Simulation summary

harmonic transition-state theory on rev-vdW-DF2 run on reaction Al(dmap)I2* → Al(dmap)I* + I* on Al-terminated θ-CuAl2(001), dmap: 1-dimethylamino-2-propoxide (remark: this method missed its lab check on barriers) finished: log10 of the forward rate constant in s⁻¹ (200 °C) = 11.8, log10 of the forward rate constant in s⁻¹ (300 °C) = 11.9, log10 of the forward rate constant in s⁻¹ (400 °C) = 12.0, log10 of the backward rate constant in s⁻¹ (300 °C, per site at unit coverages) = 11.7, log10 of the reaction probability per collision from the gas (300 °C) = 0.0
r2SCAN+rVV10 run on Si(111) with one H on each top Si atom, etch step (*Si)GeH2F + HF(g) → *SiH + GeH2F2(g) (HF breaking the last Ge-Si back bond), surface area of 1.15 nm² per cell (remark: this method missed its lab check on barriers) finished: activation barrier (from the adsorbed state) = 1.76 eV, transition-state energy (relative to the separated reactants) = 1.34 eV, reverse barrier (from the adsorbed products) = 1.68 eV
transition-state theory on RPBE with PBEsol's prefactor run on one Rh adatom on Rh(111) with substitutional In at x = 0.25 in the first atomic layer (remark: not checked against measurements; the added element's arrangement is assumed) finished: rate per path of hopping in the easiest direction (25 °C) = 280 s⁻¹, rate per path of hopping in the easiest direction (100 °C) = 25000 s⁻¹, rate per path of hopping in the easiest direction (250 °C) = 4.2e+06 s⁻¹, rate per path of hopping in the easiest direction (400 °C) = 7.1e+07 s⁻¹
RPBE//rev-vdW-DF2 run on NbH2* → NbH* + H* on the Si-terminated NbSi2(10-12) surface (remark: this method puts whole depositions too far uphill; the surface itself rearranges) finished: reaction energy (each species adsorbed separately) = 0.03 eV
r2SCAN run on interstitial N at the coincidence interface of Si-terminated CoSi2(111) with bcc Ta(110), minimum-energy interstitial site, Γ = 1/(1.22 nm²), surface cells 5:8, twist θ = 24.7°, strain ε(Ta) = 0.5% and -1.5% (remark: not checked against measurements; an idealized interface, with no sites tried inside the Ta) finished: segregation energy from an interstitial site in bulk CoSi2 (negative if bound) = -3.83 eV
r2SCAN + T-matrix and Boltzmann transport run on ZnInGaO4 (R3m), Hf-on-Ga substitution, modeled as ordered, q = +1 defects at 1E20/cm³, no phonon scattering by electrons or holes (remark: this method missed its lab check on dopants that give free carriers; the real, disordered material conducts heat much less well) finished: mean phonon-defect scattering rate from the mass change alone (0.5 THz) = 0.014 ns⁻¹, mean phonon-defect scattering rate from the mass change alone (1 THz) = 0.25 ns⁻¹, mean phonon-defect scattering rate from the mass change alone (1.5 THz) = 1.6 ns⁻¹, mean phonon-defect scattering rate from the mass change alone (2 THz) = 6.3 ns⁻¹, mean phonon-defect scattering rate from the mass change alone (3 THz) = 14 ns⁻¹, mean phonon-defect scattering rate from the mass change alone (4 THz) = 45 ns⁻¹
r2SCAN+rVV10 run on initially bare rutile TiO2(110), after adsorbing 5.2 HF per nm², 1.15 nm² cell (remark: a rebuilt layer, which a real surface needn't reach; sensitive to the slab's thickness) finished: highest occupied level of the slab's upper half (relative to vacuum) = -7.36 eV, lowest unoccupied level of the slab's upper half (relative to vacuum) = -4.98 eV
optB88-vdW//r2SCAN+rVV10 run on amorphous HfO2 with 6.7 OH per 100 Å² of surface, reaction O-H* + HfCp(NMe2)3 → O-Hf(C5H5)(NMe2)2* + HNMe2 (HfCp(NMe2)3 = (cyclopentadienyl)tris(dimethylamido)hafnium) at a full inhibitor layer of aniline (bound by aniline + OH* → C6H6N* + H2O; 4.2 per nm²), less one molecule per cell,, A = 1.19 nm² per cell (remark: not checked against measurements; a surface atom is drawn up, over an unknown barrier; one patch of a glass that a learned potential made) finished: reaction energy (from the separated reactants to the adsorbed products) = -0.20 eV, reaction energy (from the separated reactants to the separated products) = -0.04 eV
transition-state theory with Eckart tunneling on PW6B95-D3(BJ)//ωB97X-D3(BJ) run on gas-phase protolysis Pt(CH3)2(cod) + CH3OH → Pt(CH3O)(CH3)(cod) + CH4, cod: 1,5-cyclooctadiene (remark: the same calculation in ωB97M-V missed its lab check on rates) finished: log10 of the rate constant in cm³ molecule⁻¹ s⁻¹ (100 °C, high-pressure limit) = -32.4, log10 of the rate constant in cm³ molecule⁻¹ s⁻¹ (200 °C, high-pressure limit) = -28.9, log10 of the rate constant in cm³ molecule⁻¹ s⁻¹ (300 °C, high-pressure limit) = -26.5, log10 of the rate constant in cm³ molecule⁻¹ s⁻¹ (400 °C, high-pressure limit) = -24.7
HSE06 run on TiCuGe (Pnma), r2SCAN structure, axes b < a < c finished: ballistic conductance per area (across the (001) plane) = 0.317 ×10¹⁵ S/m², ballistic conductance per area (across the (100) plane) = 0.438 ×10¹⁵ S/m², ballistic conductance per area (across the (010) plane) = 0.350 ×10¹⁵ S/m², ballistic conductance per area (across the (110) plane) = 0.366 ×10¹⁵ S/m², ballistic conductance per area (across the (101) plane) = 0.413 ×10¹⁵ S/m², ballistic conductance per area (across the (011) plane) = 0.341 ×10¹⁵ S/m²
optB88-vdW//rev-vdW-DF2 run on reaction Mo(C6H6)2* → Mo(cyclo[CCHCHCHCHCH])(C6H6)* + H* on Mo(110) precovered with 9.1 NH per nm², in-plane cell area 1.75 nm² (remark: the same calculation in rev-vdW-DF2 missed its lab check on clean surfaces' barriers; the barrier may be too high, as the path starts above the reactants' lowest state; the layer rearranges into a higher form than its reference, and a lower one may exist; any barrier to entering the layer is left out) finished: energy of the transition state relative to the gas-phase reactant = -0.35 eV
a mean-field microkinetic model on optB88-vdW//rev-vdW-DF2 (worse than guessing on published processes) run on thermal-mode ALD of CoAl, step 1 Co2(CO)8, step 2 AlCl3, step 3 H2, on the CoAl(110) growth surface with both Al and Co in the terminating layer, doses: 10 Pa for 2 s then 100 Pa for 10 s then 100 Pa for 10 s, with 5 s purges (remark: this model missed its lab check; growth from the precursor alone may be false; the model has no sink for the precursor's carbon, so any that stays limits growth; unlimited, CVD-like growth from an endless supply of gas, off the film's composition, with solid C favoured) finished: net Al growth per cycle (100 °C) = 0.010 atoms/nm², net Co growth per cycle (100 °C) = 16 atoms/nm², net Al growth per cycle (200 °C) = 0.029 atoms/nm², net Co growth per cycle (200 °C) = 13000 atoms/nm², net Al growth per cycle (400 °C) = 0.20 atoms/nm², net Co growth per cycle (400 °C) = 160000 atoms/nm²
r2SCAN+rVV10 run on free-standing (011) slab of monoclinic (P21/c) Hf0.5Zr0.5O2 with 8 cation layers, Hf and Zr planes interleaved one by one, -3% applied biaxial strain, both faces bare (remark: the same calculation in HSE06 missed its lab check; the k-mesh can miss a band edge) finished: ionisation energy (from the bulk band edge, face with the higher vacuum level) = 7.62 eV, ionisation energy (from the bulk band edge, face with the lower vacuum level) = 7.53 eV
r2SCAN run on F_O in amorphous In-Ga-Zn-O (In:Ga:Zn = 1:4:1), q = +1, fluoride, d(F–Ga) = 1.89 Å, 1.98 Å (remark: a learned potential made the glass) finished: highest harmonic wavenumber of the defect's atoms, with the host held = 481 cm-1, Bader charge of that F = -0.80 e
DD-RSH-CAM run on ferroelectric LiNbO3 (R3c), As on O's site finished: distance from the As atom to its nearest neighbour, O (charge +3) = 1.81 Å, displacement of the As atom from the lattice site (charge +3) = 1.37 Å, distance from the As atom to its nearest neighbour, O (charge +1) = 1.87 Å, displacement of the As atom from the lattice site (charge +1) = 0.78 Å, distance from the As atom to its nearest neighbour, Li (charge -1) = 2.35 Å, displacement of the As atom from the lattice site (charge -1) = 0.62 Å
r2SCAN on r2SCAN+rVV10 geometries run on a-HfSiO4, one Kr atom, one amorphous cell, at its Hf2Si5O7 ring bottleneck, nearest atom 2.26 Å from the center in the gas-free matrix, minimum penetrant–matrix distance Kr–O 2.74 Å (remark: not checked against measurements; a learned potential made the glass) finished: barrier to permeation (highest point of the easiest path through the glass, relative to the free gas) = 2.20 eV, barrier to diffusion (highest point of the easiest path through the glass, relative to the lowest site) = 2.28 eV
PBEsol on r2SCAN geometries run on amorphous WN with one added Rh atom, largest interstitial voids as initial sites, relaxed, arithmetic mean over sites (remark: not checked against measurements; a learned potential made the glass; the glass settled further at some sites) finished: solution energy (against bulk Rh) = 0.28 eV
rev-vdW-DF2 run on the reaction Ru(cyclo[CCHCHCHCH])(Cp)* → Ru(Cp)* + cyclo[CCHCHCHCH]* on Ru(10-15) (remark: this method missed its lab check) finished: activation barrier from the adsorbed reactant = 0.75 eV
r2SCAN+rVV10 run on vacancy-compensated Y-doped HfO2 (monoclinic, P21/c) with 12.5% Y on cation sites and 3.12% vacancies on O sites, epitaxially strained to the (001) plane of the polar phase at 0% biaxial strain, in its own lowest-energy orientation, single Hf28Y4O62 SQS finished: mean Bader charge of Y = 2.24 e, mean Bader charge of Hf = 2.71 e, mean Bader charge of O = -1.37 e
r2SCAN+rVV10 run on clean Ir(100) surface after uptake of 13.6 H atoms/nm², surface area of 1.18 nm² per cell (remark: from a provisional projection) finished: mean H-Ir ICOHP (added H bonded to 2 Ir) = -2.22 eV, mean H-Ir bond order ICOBI (added H bonded to 2 Ir) = 0.32
scalar-relativistic CCSD(T) run on isolated neutral Br–Hg atom pair, pair energy minus the sum of the isolated-atom energies, lowest state found (remark: not checked against measurements) finished: interaction energy (1.1 Å apart) = 151.0 eV, interaction energy (1.2 Å apart) = 96.85 eV, interaction energy (1.3 Å apart) = 62.86 eV, interaction energy (1.4 Å apart) = 40.97 eV, interaction energy (1.5 Å apart) = 26.61 eV, interaction energy (1.6 Å apart) = 17.08 eV
ωB97X-D3(BJ) run on gaseous RuO(SiH2F)F3 (remark: a species has a lower, rearranged form) finished: dipole moment = 4.53 D
transition-state theory with Eckart tunneling on ωB97M-V//ωB97X-D3(BJ) run on gas-phase proton-transfer reaction MoCl4 + HI → MoCl3I + HCl (remark: this method missed its lab check on rates) finished: log10 of the reaction probability per collision (100 °C, high-pressure limit) = -11.7, log10 of the reaction probability per collision (200 °C, high-pressure limit) = -9.9, log10 of the reaction probability per collision (300 °C, high-pressure limit) = -8.7, log10 of the reaction probability per collision (400 °C, high-pressure limit) = -7.8
PBEsol run on Q³ α-cristobalite SiO2(101) surface (4.9 SiOH nm⁻²), band of the symmetric N-C stretch of CH3 bonded to N (mixed with the rock of CH3 bonded to N; one mode per cell) at the reacting site after the step O-H* + SiMe2(NMe2)2 → O-SiMe2(NMe2)* + HNMe2, in-plane cell area of 1.6 nm² (remark: not checked against measurements; the product may have lower forms) finished: infrared intensity (per cell, field normal to the surface) = 38 km/mol
LDA run on 4-layer stack of H-MoTe2 in AbA BaB AcA CaC stacking, stacking written from the bottom layer up, anion sites capitalized (remark: not checked against measurements) finished: mean electrostatic potential at layer 2's atoms minus layer 1's (from the bottom) = 10.5 mV, mean electrostatic potential at layer 3's atoms minus layer 2's (from the bottom) = -64.0 mV, mean electrostatic potential at layer 4's atoms minus layer 3's (from the bottom) = -15.5 mV
B2GP-PLYP-D3(BJ)//ωB97X-D3(BJ) run on gas-phase dissociation PMe2(OSiMe3) → PMe(OSiMe3) + CH3 (remark: not checked against measurements) finished: bond dissociation energy at 0 K = 2.97 eV
CCSD(T)//ωB97X-D3(BJ) run on gas-phase CaH2 fragmenting into CaH and atomic hydrogen (remark: not checked against measurements) finished: bond dissociation energy at 0 K = 2.60 eV
r2SCAN-D4//PBE0-D3(BJ) run on gas-phase reaction MnCp(vtms)(CO)2 → MnCp(vtms)(CO) + CO, vtms: vinyltrimethylsilane (remark: this method missed its lab check; the functionals disagree widely) finished: bond dissociation enthalpy at 298 K = 177.2 kJ/mol
HISS run on O vacancy with added 2 H near the interface of amorphous HfO2 on monolayer WSe2, within non-crystalline HfO2, 2.0 Å from interface no. 1 (remark: one site in one model; the defect moves or rebonds away from this site; includes a wider rearrangement of the stack; a lower structure may be missing; not checked against measurements) finished: binding energy (positive if bound) relative to 2 free H atoms (charge +2 before and after) = 5.01 eV, binding energy (positive if bound) relative to 2 free H atoms (Fermi level at mid-gap of monolayer WSe2) = 5.01 eV, binding energy (positive if bound) relative to 2 free H atoms (Fermi level at the CBM of monolayer WSe2) = 6.23 eV
HISS + transition-state theory with r2SCAN prefactors run on interstitial H in amorphous Ga-Zn-O with an Ga/Zn atomic ratio of 2/1, simulation cell of 168 atoms, sample ID 3 (remark: a learned potential made the glass; the activation energy is too high, to judge by measurements) finished: log10 of the defect's diffusivity in cm²/s (charge +1, at 100 °C) = -21.1, log10 of the defect's diffusivity in cm²/s (charge +1, at 200 °C) = -17.0, log10 of the defect's diffusivity in cm²/s (charge +1, at 300 °C) = -14.3, log10 of the defect's diffusivity in cm²/s (charge +1, at 400 °C) = -12.3
r2SCAN run on β-Si3N4 (P63/m), Si–O complex (Si_N–O_N), charge 0, on the N site with 3 Si at 1.73 to 1.74 Å, atom: Si with 4 Si at 2.15 to 2.75 Å, 1 N at 2.77 Å and 1 O at 2.78 Å, part of the defect finished: Bader charge of Si (ground state) = 0.92 e, change in the Bader charge of Si (from the perfect crystal) = -2.16 e
rev-vdW-DF2 run on Si substituting for one Ti atom at a depth of 2.2 Å in Ti(0001) (remark: this method missed its lab check on pure metals; magnetic, but relaxed without spin) finished: substitution energy (Si taken from solid Si, Ti returned to solid Ti) = -1.55 eV, segregation energy (from the like site 4.5 Å deep, negative if this site is favored) = 0.19 eV